amorphous mixed oxide of indium, gallium and zinc in the atomic proportions 3:2:1, O atom (bonded to 1 In, 1 Ga and 1 Zn; 3.59 Å from the defect) at an O vacancy (charge 0; the missing O was bonded to 1 Ga and 3 Zn; nearest metals Zn at 1.6 Å, Ga at 1.7 Å, Zn at 2.3 Å, Zn at 2.5 Å and In at 3.2 Å)
functional: r2SCAN
remark: such values missed their lab check; a learned potential made the glass
nuclear quadrupole coupling constant C_Q of ¹⁷O: 5.37 MHz
asymmetry parameter η of the electric field gradient tensor: 0.40

amorphous indium-gallium oxide (1:1 In:Ga), O atom (bonded to 3 In and 1 Ga; 3.34 Å from the defect) at an O vacancy holding one H (charge +1; as H on metal; the missing O was bonded to 3 In and 1 Ga; nearest metals In at 2.0 Å, In at 2.1 Å, Ga at 2.4 Å, In at 2.6 Å and In at 3.8 Å)
functional: LAK on r2SCAN geometries
remark: such values missed their lab check; a learned potential made the glass; the sign means little, as η is near 1
nuclear quadrupole coupling constant C_Q of ¹⁷O: -2.26 MHz

amorphous Ga2O3, O atom (bonded to 3 Ga at 1.86 to 1.95 Å) (the higher in coupling of 2 such), quenched structure 6, no defects
functional: HSE06 on r2SCAN geometries
remark: such values missed their lab check; a learned potential made the glass
nuclear quadrupole coupling constant C_Q of ¹⁷O: 6.28 MHz

amorphous indium-zinc oxide (1:5 In:Zn), O atom (bonded to 2 In and 2 Zn at 1.95 to 2.21 Å), quenched structure 6, no defects
functional: HSE06 on r2SCAN geometries
remark: such values missed their lab check; a learned potential made the glass; the sign means little, as η is near 1
nuclear quadrupole coupling constant C_Q of ¹⁷O: -2.32 MHz

amorphous gallium-zinc oxide (5:1 Ga:Zn), O atom (bonded to 3 Ga; 2.64 Å from the defect) (the lower in coupling of 2 such) at an O vacancy with one H 4.0 Å away (charge +1; as H on metal; the missing O was bonded to 3 Ga; the metals nearest to the vacant site are Ga at 1.7 Å, Ga at 2.1 Å, Ga at 2.4 Å, Ga at 3.0 Å and Ga at 3.4 Å)
functional: HSE06 on r2SCAN geometries
remark: such values missed their lab check; a learned potential made the glass; includes a lasting rearrangement of the glass
nuclear quadrupole coupling constant C_Q of ¹⁷O: 4.98 MHz

amorphous mixed oxide of indium, gallium and zinc in the atomic proportions 2:1:3, O atom (bonded to 1 Ga and 3 Zn; 3.15 Å from the defect) at an O vacancy (charge 0; the missing O was bonded to 3 In and 1 Zn; nearest metals Zn at 1.9 Å, In at 1.9 Å, In at 2.1 Å, In at 2.3 Å and Ga at 3.3 Å)
functional: HSE06 on r2SCAN geometries
remark: such values missed their lab check; a learned potential made the glass
nuclear quadrupole coupling constant C_Q of ¹⁷O: 2.18 MHz

a-InGaZnO4 at a low density of 5.24 g/cm³, O atom (bonded to 2 Ga and 1 Zn; 2.86 Å from the defect) at an O vacancy with one H 2.6 Å away (charge -1; as H on metal; the missing O was bonded to 2 In and 2 Zn; the metals nearest to the vacant site are In at 1.6 Å, In at 2.0 Å, Zn at 2.2 Å, Zn at 2.3 Å and Ga at 3.4 Å)
functional: HSE06 on r2SCAN geometries
remark: such values missed their lab check; a learned potential made the glass; metals trap two of the electrons, and in HSE06 such forms are almost never as stable as charge +1
nuclear quadrupole coupling constant C_Q of ¹⁷O: 4.68 MHz

amorphous indium-zinc oxide (1:3 In:Zn), O atom (neighbours Zn at 1.96 Å (which has 4 O), Zn at 1.97 Å (3 O), Zn at 2.06 Å (5 O), In at 2.18 Å (4 O); 2.49 Å from the defect) at an O vacancy holding one H (charge -1; as H on metal; the missing O was bonded to 1 In and 3 Zn; nearest metals In at 1.7 Å, Zn at 1.9 Å, Zn at 2.0 Å, Zn at 2.2 Å and Zn at 3.1 Å)
functional: LAK on r2SCAN geometries
remark: such values missed their lab check; a learned potential made the glass; it may ionize in a larger cell; metals trap two of the electrons, and in HSE06 such forms are almost never as stable as charge +1
nuclear quadrupole coupling constant C_Q of ¹⁷O: 2.75 MHz
asymmetry parameter η of the electric field gradient tensor: 0.65

amorphous mixed oxide of indium, gallium and zinc in the atomic proportions 3:1:1, O atom (bonded to 3 In and 1 Ga; to 3 In and 1 Zn without the defect; 3.85 Å from the defect) at an O vacancy with one H 3.9 Å away (charge +1; as H on metal; the missing O was bonded to 1 In and 3 Zn; the metals nearest to the vacant site are Zn at 2.0 Å, Zn at 2.1 Å, Zn at 2.4 Å, In at 2.5 Å and In at 3.0 Å)
functional: r2SCAN
remark: such values missed their lab check; a learned potential made the glass
nuclear quadrupole coupling constant C_Q of ¹⁷O: -1.38 MHz
asymmetry parameter η of the electric field gradient tensor: 0.89

amorphous In-Ga oxide (In:Ga = 2:1), O atom (of a hydroxyl; neighbours In at 2.18 Å (which has 6 O), Ga at 2.24 Å (6 O), In at 2.25 Å (6 O); H at 0.979 Å; 0.98 Å from the defect) at interstitial H (charge +1; as a hydroxyl; nearest metals Ga at 2.6 Å, In at 2.7 Å, In at 2.8 Å, In at 2.8 Å and Ga at 3.1 Å)
functional: LAK on r2SCAN geometries
remark: such values missed their lab check; a learned potential made the glass
nuclear quadrupole coupling constant C_Q of ¹⁷O: -6.17 MHz
asymmetry parameter η of the electric field gradient tensor: 0.57

amorphous gallium-zinc oxide (2:1 Ga:Zn), O atom (bonded to 3 Ga; 2.96 Å from the defect) at interstitial H (charge -1; as a hydroxyl; nearest metals Ga at 2.4 Å, Ga at 2.4 Å, Ga at 2.6 Å, Ga at 2.9 Å and Ga at 3.0 Å)
functional: LAK on r2SCAN geometries
remark: such values missed their lab check; a learned potential made the glass; metals trap two of the electrons; includes a lasting rearrangement of the glass
nuclear quadrupole coupling constant C_Q of ¹⁷O: 4.18 MHz

amorphous gallium-zinc oxide (1:1 Ga:Zn), O atom (bonded to 2 Ga and 1 Zn; 3.18 Å from the defect) at an O vacancy holding two H (charge +2; as one H on metal and a hydroxyl; the missing O was bonded to 2 Ga and 1 Zn; nearest metals Ga at 1.8 Å, Zn at 2.2 Å, Ga at 2.9 Å, Zn at 3.1 Å and Ga at 3.2 Å)
functional: LAK on r2SCAN geometries
remark: such values missed their lab check; a learned potential made the glass
nuclear quadrupole coupling constant C_Q of ¹⁷O: 5.04 MHz

amorphous In-Zn oxide (In:Zn = 5:1), O atom (bonded to 3 In; to 4 In without the defect; 3.65 Å from the defect) at interstitial H (charge -1; as a hydroxyl; nearest metals In at 2.7 Å, In at 2.7 Å, In at 2.9 Å, In at 3.3 Å and In at 3.3 Å)
functional: LAK on r2SCAN geometries
remark: such values missed their lab check; a learned potential made the glass; metals trap two of the electrons, and in HSE06 such forms are almost never as stable as charge +1; includes a lasting rearrangement of the glass
nuclear quadrupole coupling constant C_Q of ¹⁷O: 5.81 MHz

amorphous In-Ga-Zn oxide (In:Ga:Zn = 5:1:6), O atom (bonded to 2 In and 2 Zn; 3.61 Å from the defect) at interstitial H (charge +1; as a hydroxyl; nearest metals Zn at 2.4 Å, Ga at 2.5 Å, In at 2.7 Å, In at 2.7 Å and In at 3.0 Å)
functional: LAK on r2SCAN geometries
remark: such values missed their lab check; a learned potential made the glass; includes a lasting rearrangement of the glass; the sign means little, as η is near 1
nuclear quadrupole coupling constant C_Q of ¹⁷O: -1.11 MHz

amorphous In-Ga-Zn oxide (In:Ga:Zn = 1:4:1), O atom (bonded to 2 Ga and 1 Zn at 1.88 to 1.94 Å), defect-free, quenched sample 4
functional: r2SCAN
remark: such values missed their lab check; a learned potential made the glass; the sign means little, as η is near 1
nuclear quadrupole coupling constant C_Q of ¹⁷O: 3.30 MHz
asymmetry parameter η of the electric field gradient tensor: 0.94

amorphous In-Ga-Zn oxide (In:Ga:Zn = 1:3:2), O atom (bonded to 1 In and 2 Ga; 2.93 Å from the defect) at an O vacancy (charge 0; the missing O was bonded to 2 Ga and 1 Zn; nearest metals Ga at 1.5 Å, Ga at 1.5 Å, Zn at 2.0 Å, Ga at 2.9 Å and Zn at 3.5 Å)
functional: LAK on r2SCAN geometries
remark: such values missed their lab check; a learned potential made the glass
nuclear quadrupole coupling constant C_Q of ¹⁷O: 4.21 MHz

amorphous gallium-zinc oxide (1:2 Ga:Zn), O atom (bonded to 2 Ga and 2 Zn; 3.93 Å from the defect) at an O vacancy (charge 0; the missing O was bonded to 1 Ga and 2 Zn; nearest metals Zn at 1.3 Å, Ga at 1.6 Å, Zn at 1.7 Å, Zn at 3.4 Å and Ga at 3.5 Å)
functional: HSE06 on r2SCAN geometries
remark: such values missed their lab check; a learned potential made the glass
nuclear quadrupole coupling constant C_Q of ¹⁷O: -4.20 MHz

amorphous mixed oxide of indium, gallium and zinc in the atomic proportions 1:2:1, O atom (bonded to 1 In and 2 Zn; to 1 In, 1 Ga and 2 Zn without the defect; 2.49 Å from the defect) at an O vacancy with two H 2.2 and 4.7 Å away (charge +2; as one H on metal and a hydroxyl; the missing O was bonded to 2 In, 1 Ga and 1 Zn; the metals nearest to the vacant site are Zn at 2.0 Å, Ga at 2.1 Å, In at 2.5 Å, In at 2.9 Å and Ga at 3.2 Å)
functional: LAK on r2SCAN geometries
remark: such values missed their lab check; a learned potential made the glass
nuclear quadrupole coupling constant C_Q of ¹⁷O: 4.64 MHz

amorphous In-Zn oxide (In:Zn = 2:1), O atom (of a hydroxyl; neighbours Zn at 1.91 Å (which has 4 O), In at 2.29 Å (6 O); H at 0.974 Å; 0.97 Å from the defect) at an O vacancy holding two H (charge +2; as one H on metal and a hydroxyl; the missing O was bonded to 4 In; nearest metals In at 2.1 Å, In at 2.3 Å, In at 2.3 Å, In at 2.7 Å and Zn at 3.7 Å)
functional: LAK on r2SCAN geometries
remark: such values missed their lab check; a learned potential made the glass; the sign means little, as η is near 1
nuclear quadrupole coupling constant C_Q of ¹⁷O: -5.65 MHz
asymmetry parameter η of the electric field gradient tensor: 0.92

amorphous mixed oxide of indium, gallium and zinc in the atomic proportions 4:1:1, O atom (bonded to 4 In at 2.12 to 2.29 Å), quenched structure 5, no defects
functional: HSE06 on r2SCAN geometries
remark: such values missed their lab check; a learned potential made the glass
nuclear quadrupole coupling constant C_Q of ¹⁷O: -1.39 MHz

amorphous mixed oxide of indium, gallium and zinc in the atomic proportions 3:1:2, O atom (bonded to 2 In and 1 Zn; 3.06 Å from the defect) at an O vacancy (charge +2; the missing O was bonded to 2 In and 1 Zn; nearest metals Zn at 2.2 Å, In at 2.6 Å, In at 2.6 Å, Zn at 2.9 Å and In at 3.1 Å)
functional: HSE06 on r2SCAN geometries
remark: such values missed their lab check; a learned potential made the glass
nuclear quadrupole coupling constant C_Q of ¹⁷O: 5.71 MHz

amorphous indium-zinc oxide (1:2 In:Zn), O atom (bonded to 2 In and 2 Zn at 1.92 to 2.58 Å), quenched structure 4, no defects
functional: r2SCAN
remark: such values missed their lab check; a learned potential made the glass
nuclear quadrupole coupling constant C_Q of ¹⁷O: 3.14 MHz
asymmetry parameter η of the electric field gradient tensor: 0.54

amorphous mixed oxide of indium, gallium and zinc in the atomic proportions 10:1:1, O atom (bonded to 3 In at 2.06 to 2.11 Å), quenched structure 7, no defects
functional: HSE06 on r2SCAN geometries
remark: such values missed their lab check; a learned potential made the glass
nuclear quadrupole coupling constant C_Q of ¹⁷O: 3.59 MHz

amorphous indium-gallium oxide (1:2 In:Ga), O atom (bonded to 1 In and 2 Ga at 1.83 to 2.17 Å), quenched structure 6, no defects
functional: HSE06 on r2SCAN geometries
remark: such values missed their lab check; a learned potential made the glass
nuclear quadrupole coupling constant C_Q of ¹⁷O: -5.88 MHz